Calculated properties

Crystal & System & Functional & Remark & Transition-state energy relative to that on the clean surface, both referenced to the gas phase [eV] \\
\hline
AlH(CH$_3$)$_2$(ads) → AlH(CH$_3$)(ads) + CH$_3$(ads) on the Al-terminated (110) surface of Al$_3$Ta at a CH$_3$ precoverage of 8.6 nm⁻² & 1.4 nm² cell & optB88-vdW//rev-vdW-DF2 & the same calculation in rev-vdW-DF2 missed its lab check on clean surfaces' barriers; the layer has a lower arrangement that the search missed; the surface itself rearranges; the layer rearranges into a higher form than its reference, and a lower one may exist; only an estimate, as no saddle converged; a reactant or product has no intact minimum; it binds differently on the clean surface & 1.18 \\
reaction SiCl* → Cl* + Si* on Si-terminated tetragonal WSi2(112) precovered with 12.1 O per nm² & 1.24 nm² cell & r2SCAN+rVV10//rev-vdW-DF2 & the same calculation in rev-vdW-DF2 missed its lab check on clean surfaces' barriers; the barrier may be far too high, as the path may not begin at the reactant's lowest pose; the saddle has no imaginary mode on a rigid slab; the surface itself rearranges; the layer rearranges into a higher form than its reference, and a lower one may exist; may include a further rebuilding of the surface & 0.63 \\
reaction Ir(EtCp)(chd)* → Ir(EtCp)* + chd* on Ir(111) precovered with 7.4 O per nm² & 1.61 nm² cell, chd: 1,3-cyclohexadiene & rev-vdW-DF2 & this method missed its lab check on clean surfaces' barriers; the clean surface's value is doubtful; DFT didn't follow the whole path; it binds differently on the clean surface & 0.67 \\
Co(CH$_2$CHCH$_2$)(CO)$_3$* → Co(CH$_2$CHCH$_2$)(CO)$_2$* + CO* on the (100) face of CoSi, Co/Si-terminated, with 5.1 CH$_3$ nm⁻² preadsorbed & 1.56 nm² cell & rev-vdW-DF2 & this method missed its lab check on clean surfaces' barriers; the clean surface's value is doubtful & 0.91 \\
reaction AlH3(N(CH3)3)* → AlH3* + N(CH3)3* on Ru(0001) precovered with 2.5 acac per nm² & 1.59 nm² cell, acac: acetylacetonate & RPBE//rev-vdW-DF2 & the barrier may be too high, as the path starts above the reactants' lowest state; only an estimate, as no saddle converged; the clean surface's cell may differ in width & 1.44 \\
reaction CH3* → CH2* + H* on Si-terminated TaSi2(10-12) precovered with 7.9 CH3 per nm² & 1.53 nm² cell & optB88-vdW//rev-vdW-DF2 & the same calculation in rev-vdW-DF2 missed its lab check on clean surfaces' barriers; the layer has a lower arrangement that the search missed; the surface itself rearranges; the layer rearranges into a higher form than its reference, and a lower one may exist & 0.60 \\
CH$_3$CH$_2$OH* dissociation to CH$_3$CHOH* + H* on C$_6$H$_6$/Mo(110) with 1.7 C$_6$H$_6$ species/nm² & 1.75 nm² cell & r2SCAN+rVV10//rev-vdW-DF2 & the same calculation in rev-vdW-DF2 missed its lab check on clean surfaces' barriers; the clean surface's cell may differ in width & 0.15 \\
reaction Ti(N(CH3)2)3(Cp)* → Ti(N(CH3)2)2(Cp)* + N(CH3)2* on Si-terminated C54-TiSi2(111) precovered with 3.3 N(CH3)2 per nm² & 1.82 nm² cell & RPBE//rev-vdW-DF2 & it binds differently on the clean surface & 1.83 \\
the reaction IrCl(CO)3* → Ir(CO)3* + Cl* on Si-terminated IrSi(011) (axes b < a < c) precovered with 19.1 Ir per nm² & 1.57 nm² cell & RPBE//rev-vdW-DF2 & the clean surface's value is doubtful; it binds differently on the clean surface & -0.46 \\
the reaction SiH2Cl2* → SiH2Cl* + Cl* on Ni/Si-terminated NiSi(111) precovered with 1.7 CH2CHCH2 per nm² & 1.16 nm² cell & r2SCAN+rVV10//rev-vdW-DF2 & the same calculation in rev-vdW-DF2 missed its lab check on clean surfaces' barriers; the saddle is mainly another motion than the bond's breaking; the clean surface's value is doubtful & -0.29 \\
reaction Al(CH3)3* → Al(CH3)2* + CH3* on Al-terminated γ-TiAl(110) precovered with 17.5 F per nm² & 1.37 nm² cell & rev-vdW-DF2 & this method missed its lab check on clean surfaces' barriers; the layer has a lower arrangement that the search missed; the barrier may be too high, as the path starts above the reactants' lowest state; the surface itself rearranges; the search may have missed a lower arrangement of the layer; may include a further rebuilding of the surface; it binds differently on the clean surface & 0.76 \\
the reaction SiH3Cl* → SiH3* + Cl* on Si-terminated NiSi2(111) precovered with 1.7 PF3 per nm² & 1.15 nm² cell & RPBE//rev-vdW-DF2 & only an estimate, as no saddle converged & -0.07 \\
the reaction AlH(CH3)2* → AlH(CH3)* + CH3* on Al/Rh-terminated RhAl(110) precovered with 15.8 Al per nm² & 1.01 nm² cell & optB88-vdW//rev-vdW-DF2 & the same calculation in rev-vdW-DF2 missed its lab check on clean surfaces' barriers; the surface itself rearranges; the clean surface's value is doubtful & 0.53 \\
the reaction RuCp2* + H* → Ru(Cp)* + CpH* on Al-terminated RuAl(100) precovered with 16.1 H per nm² & 1.61 nm² cell & r2SCAN+rVV10//rev-vdW-DF2 & the same calculation in rev-vdW-DF2 missed its lab check on clean surfaces' barriers; the clean surface's value is doubtful; DFT didn't follow the whole path; it binds differently on the clean surface; the clean surface's cell may differ in width & -1.37 \\
dissociation of CO from adsorbed Rh(acac)(CO)$_2$, leaving Rh(acac)(CO)* and CO*, on Rh(211) with 11.2 B per nm² precovered & 1.78 nm² cell, acac: acetylacetonate & r2SCAN+rVV10//rev-vdW-DF2 & the same calculation in rev-vdW-DF2 missed its lab check on clean surfaces' barriers; the surface itself rearranges; the slab's lower magnetic state isn't used; it binds differently on the clean surface & 0.95 \\
CH$_3$CH(CH$_2$)CH$_3$ dissociation step Al(CH$_3$CH(CH$_2$)CH$_3$)3* → Al(CH$_3$CH(CH$_2$)CH$_3$)2* + CH$_3$CH(CH$_2$)CH$_3$* on Al/Ni-terminated NiAl(110), Cl precoverage 6.1 nm⁻² & 1.64 nm² cell & r2SCAN+rVV10//rev-vdW-DF2 & the same calculation in rev-vdW-DF2 missed its lab check on clean surfaces' barriers; the saddle has no imaginary mode on a rigid slab; the layer rearranges into a higher form than its reference, and a lower one may exist; the search may have missed a lower arrangement of the layer; the saddle is mainly another motion than the bond's breaking; it binds differently on the clean surface & 0.57 \\
Cu(acac)2* → Cu(CH$_3$C(O)CHC(CH$_2$)O)(acac)* + H* on Al-terminated θ-CuAl$_2$(001) with 2.7 CH$_3$CH(CH$_2$)CH$_3$ nm⁻² preadsorbed & 1.83 nm² cell, acac: acetylacetonate & RPBE//rev-vdW-DF2 & the surface itself rearranges; the layer rearranges into a higher form than its reference, and a lower one may exist; the search may have missed a lower arrangement of the layer; the clean surface was searched harder than the layer & 2.29 \\
the reaction Co(tmeda)Cl2* → Co(CH3N(CH3)CH2CHN(CH3)CH3)Cl2* + H* on Si-terminated CoSi2(111) precovered with 8.1 H per nm² & 1.49 nm² cell, tmeda: tetramethylethylenediamine & rev-vdW-DF2 & this method missed its lab check on clean surfaces' barriers; the layer has a lower arrangement that the search missed; the barrier may be too low, as DFT didn't follow the whole path; the clean surface was searched harder than the layer; the clean surface's value is doubtful & 0.99 \\
the reaction SiH4* → SiH3* + H* on Si-terminated Mo3Si(110) precovered with 17.7 Si per nm² & 1.35 nm² cell & rev-vdW-DF2 & this method missed its lab check on clean surfaces' barriers; the saddle has no imaginary mode on a rigid slab; the search may have missed a lower arrangement of the layer; it binds differently on the clean surface & 1.58 \\
surface reaction NbCl$_5$_ad → NbCl$_4$_ad + Cl_ad on Si-terminated NbSi$_2$(10$\bar{1}$2) in the presence of 5.2 coadsorbed I per nm² & 1.53 nm² cell & rev-vdW-DF2 & this method missed its lab check on clean surfaces' barriers; only an estimate, as no saddle converged; it binds differently on the clean surface & 1.68 \\
reaction Si3H8* → SiH3SiH2SiH2* + H* on Si-terminated PtSi(011) (axes b < a < c) precovered with 3.8 CH2CHCH2 per nm² & 1.58 nm² cell & rev-vdW-DF2 & this method missed its lab check on clean surfaces' barriers; the saddle has no imaginary mode on a rigid slab; it binds differently on the clean surface & 0.45 \\